hybrid DFT (HSE06) gives Hf-site Sn neighboring interstitial H in monoclinic HfO2 (net magnetization 1 μB (q = 0), 0 μB (q = -1), metastable geometry for q = 0) (remark: one charge is never the lowest (negative U); it has rearranged away from the named sites; the host also self-traps holes; such energies were too low in their lab check) a vertical emission energy if radiative (hole capture at charge -1) of 1.03 eV and a vertical photoionization energy (hole release from charge 0) of 4.53 eV.